Computed values

HSE06-D3(BJ)//r2SCAN+rVV10 with a ωB97M-V cluster correction predicts that the etch step (*N)2(*NH)Si(OH) + H2O(g) + H2O(g) → (*N)2Si(OH)2···*NH2 + H2O(g) (H2O adding across the Si-N back bond (to *NH), with a second H2O as the proton's relay) on β-Si3N4(0001) (OH: 6.0 nm⁻², NH: 6.0 nm⁻²) (1.50 nm² slab model) (remark: not checked against measurements; the surface is metastable, as it has a lower form) has an energy of co-adsorption of both molecules prior to reaction (exothermic negative) of -1.17 eV, a relative energy of the separated products (separated reactants = 0) of 1.09 eV, a reaction energy before product desorption (relative to isolated reactants) of 0.54 eV and a desorption energy E_des of the volatile product of 0.55 eV.
HSE06-D3(BJ)//r2SCAN+rVV10 predicts that the etch step (*O)3SiF + HF(g) + NH3(g) → (*O)2SiF2 + *OH + NH3(g) (HF breaking the Si-O back bond, with NH3 as the proton's relay) on hydroxylated α-quartz SiO2(10-10) with 7.6 vicinal silanols nm⁻² (1.31 nm² slab model) (remark: not checked against measurements; a proton is already shared or passed in the adsorbed state; the reference surface relaxed to a lower form) has an energy of co-adsorption of both molecules prior to reaction (exothermic negative) of -1.98 eV.